{"compound": "Sc2MnRh5B2", "space_group": "P4/mbm, No. 127", "method": "r2SCAN", "number of electrons in occupied 3d states per Sc atom": 1.7, "occupied Sc 3d band center relative to the Fermi level [eV]": -2.71, "number of electrons in occupied 3d states per Mn atom": 5.5, "occupied Mn 3d band center relative to the Fermi level [eV]": -2.68, "number of electrons in occupied 4d states per Rh atom": 8.3, "occupied Rh 4d band center relative to the Fermi level [eV]": -3.08}
{"compound": "La4Si2Sb", "space_group": "I-42d, No. 122", "method": "r2SCAN", "number of electrons in occupied 5d states per La atom": 2.1, "occupied La 5d band center relative to the Fermi level [eV]": -2.08, "number of electrons in occupied 4f states per La atom": 0.1, "occupied La 4f band center relative to the Fermi level [eV]": -1.47, "number of electrons in occupied 3p states per Si atom": 3.0, "occupied Si 3p band center relative to the Fermi level [eV]": -1.55}
{"compound": "YAt2Br", "space_group": "C2/m", "method": "r²SCAN+rVV10", "number of electrons in occupied 4d states per Y atom": 1.7, "number of electrons in occupied 6p states per At atom": 5.3, "band center ε_6p − E_VBM of occupied At states [eV]": -1.54, "number of electrons in occupied 4p states per Br atom": 5.4, "band center ε_4p − E_VBM of occupied Br states [eV]": -2.84}
{"compound": "Ca2LaAg2Al7", "space_group": "R-3m", "method": "r2SCAN", "number of electrons in occupied 5d states per La atom": 2.3, "occupied La 5d band center relative to the Fermi level [eV]": -2.32, "number of electrons in occupied 4f states per La atom": 0.2, "occupied La 4f band center relative to the Fermi level [eV]": -1.79, "number of electrons in occupied 4d states per Ag atom": 9.7, "occupied Ag 4d band center relative to the Fermi level [eV]": -5.82}
{"compound": "TlCuF5", "space_group": "C2/c", "method": "r²SCAN+U", "number of electrons in occupied 6s states per Tl atom": 0.7, "band center ε_6s − E_VBM of occupied Tl states [eV]": -5.47, "number of electrons in occupied 6p states per Tl atom": 0.5, "band center ε_6p − E_VBM of occupied Tl states [eV]": -3.51, "number of electrons in occupied 3d states per Cu atom": 9.1, "band center ε_3d − E_VBM of occupied Cu states [eV]": -2.85}
{"compound": "ErFe4Al9Si6", "space_group": "P42/nmc, No. 137", "method": "r2SCAN", "number of electrons in occupied 3p states per Si atom": 2.8, "occupied Si 3p band center relative to the Fermi level [eV]": -4.54}
{"compound": "C23H45N3O3", "space_group": "P1, No. 1", "method": "r²SCAN+rVV10", "number of electrons in occupied 2p states per C atom": 2.9, "band center ε_2p − E_VBM of occupied C states [eV]": -4.33, "number of electrons in occupied 1s states per H atom": 0.7, "band center ε_1s − E_VBM of occupied H states [eV]": -4.71, "number of electrons in occupied 2p states per O atom": 4.7, "band center ε_2p − E_VBM of occupied O states [eV]": -2.52}
{"compound": "Zn(IO3)2·2H2O", "space_group": "P-1, No. 2", "method": "r²SCAN+rVV10", "number of electrons in occupied 2p states per O atom": 5.0, "band center ε_2p − E_VBM of occupied O states [eV]": -2.74}
{"compound": "bismuth vanadate", "space_group": "Pnna, No. 52", "method": "r2SCAN", "number of electrons in occupied 2p states per O atom": 4.8, "band center ε_2p − E_VBM of occupied O states [eV]": -2.61}
{"compound": "Ca2Pt4AgGe3", "space_group": "P-4m2", "method": "r2SCAN", "number of electrons in occupied 4p states per Ge atom": 3.1, "occupied Ge 4p band center relative to the Fermi level [eV]": -3.95}
{"compound": "Y2FeGaC", "space_group": "P4/mmm, No. 123", "method": "r2SCAN", "number of electrons in occupied 4d states per Y atom": 2.0, "occupied Y 4d band center relative to the Fermi level [eV]": -2.43, "number of electrons in occupied 3d states per Fe atom": 6.6, "occupied Fe 3d band center relative to the Fermi level [eV]": -2.43, "number of electrons in occupied 4s states per Ga atom": 1.2, "occupied Ga 4s band center relative to the Fermi level [eV]": -6.30}
{"compound": "CsKAuF6", "space_group": "Cm, No. 8", "method": "r2SCAN", "number of electrons in occupied 5p states per Cs atom": 5.9, "band center ε_5p − E_VBM of occupied Cs states [eV]": -5.42, "number of electrons in occupied 3p states per K atom": 6.0, "band center ε_3p − E_VBM of occupied K states [eV]": -11.52, "number of electrons in occupied 5d states per Au atom": 8.3, "band center ε_5d − E_VBM of occupied Au states [eV]": -4.83}
{"compound": "La4Cd3In", "space_group": "R-3m, No. 166", "method": "r2SCAN", "number of electrons in occupied 5s states per In atom": 1.3, "occupied In 5s band center relative to the Fermi level [eV]": -5.30, "number of electrons in occupied 5p states per In atom": 2.3, "occupied In 5p band center relative to the Fermi level [eV]": -1.29}
{"compound": "Rb4Mo5O15(SeO3)2·2H2O", "space_group": "C2, No. 5", "method": "r2SCAN", "number of electrons in occupied 4p states per Se atom": 2.1, "band center ε_4p − E_VBM of occupied Se states [eV]": -4.73, "number of electrons in occupied 2p states per O atom": 4.8, "band center ε_2p − E_VBM of occupied O states [eV]": -2.49}
{"compound": "Co4InS8", "space_group": "F-43m, No. 216", "method": "r2SCAN", "number of electrons in occupied 3d states per Co atom": 7.6, "occupied Co 3d band center relative to the Fermi level [eV]": -1.59, "number of electrons in occupied 5s states per In atom": 1.0, "occupied In 5s band center relative to the Fermi level [eV]": -7.16, "number of electrons in occupied 5p states per In atom": 1.6, "number of electrons in occupied 3p states per S atom": 4.5}
{"compound": "MgCrF6", "space_group": "P312", "method": "r²SCAN+U", "number of electrons in occupied 3d states per Cr atom": 3.6, "band center ε_3d − E_VBM of occupied Cr states [eV]": -3.31, "number of electrons in occupied 2p states per F atom": 5.6, "band center ε_2p − E_VBM of occupied F states [eV]": -3.07}
{"compound": "Ba3Y3ScTe8", "space_group": "R-3m, No. 166", "method": "r²SCAN+rVV10", "number of electrons in occupied 5p states per Ba atom": 6.0, "occupied Ba 5p band center relative to the Fermi level [eV]": -14.70, "number of electrons in occupied 4d states per Y atom": 2.0, "number of electrons in occupied 3d states per Sc atom": 1.7, "occupied Sc 3d band center relative to the Fermi level [eV]": -3.11, "number of electrons in occupied 5s states per Te atom": 1.8}
{"compound": "SrCaCuGe3", "space_group": "Fmmm, No. 69", "method": "r2SCAN", "number of electrons in occupied 3d states per Cu atom": 9.8, "occupied Cu 3d band center relative to the Fermi level [eV]": -3.36, "number of electrons in occupied 4s states per Ge atom": 1.5, "occupied Ge 4s band center relative to the Fermi level [eV]": -8.90, "number of electrons in occupied 4p states per Ge atom": 3.4, "occupied Ge 4p band center relative to the Fermi level [eV]": -2.81}
{"compound": "Hf4C3", "space_group": "R-3m", "method": "r2SCAN", "number of electrons in occupied 5d states per Hf atom": 2.8, "number of electrons in occupied 2p states per C atom": 3.4, "occupied C 2p band center relative to the Fermi level [eV]": -3.21}
{"compound": "MgH2Se2O8", "space_group": "P21/c, No. 14", "method": "r2SCAN", "number of electrons in occupied 1s states per H atom": 0.3, "band center ε_1s − E_VBM of occupied H states [eV]": -6.97, "number of electrons in occupied 4p states per Se atom": 1.4, "band center ε_4p − E_VBM of occupied Se states [eV]": -5.43, "number of electrons in occupied 2p states per O atom": 4.9, "band center ε_2p − E_VBM of occupied O states [eV]": -2.31}
{"compound": "TiTaCrIr", "space_group": "F-43m, No. 216", "method": "r2SCAN", "number of electrons in occupied 5d states per Ir atom": 7.8, "occupied Ir 5d band center relative to the Fermi level [eV]": -4.31}
{"compound": "Ag8TeBr6", "space_group": "R-3, No. 148", "method": "r²SCAN+rVV10", "number of electrons in occupied 4p states per Br atom": 5.5, "band center ε_4p − E_VBM of occupied Br states [eV]": -3.25}
{"compound": "BaYPt2", "space_group": "P4/mmm, No. 123", "method": "r2SCAN", "number of electrons in occupied 5p states per Ba atom": 5.9, "occupied Ba 5p band center relative to the Fermi level [eV]": -13.94, "number of electrons in occupied 4d states per Y atom": 2.0, "occupied Y 4d band center relative to the Fermi level [eV]": -3.25, "number of electrons in occupied 5d states per Pt atom": 9.2, "occupied Pt 5d band center relative to the Fermi level [eV]": -3.05}
{"compound": "LaRhCuGaSn", "space_group": "P4/nmm, No. 129", "method": "r2SCAN", "number of electrons in occupied 3d states per Cu atom": 9.7, "occupied Cu 3d band center relative to the Fermi level [eV]": -3.05, "number of electrons in occupied 4s states per Ga atom": 1.2, "occupied Ga 4s band center relative to the Fermi level [eV]": -6.75, "number of electrons in occupied 4p states per Ga atom": 1.9, "occupied Ga 4p band center relative to the Fermi level [eV]": -3.02}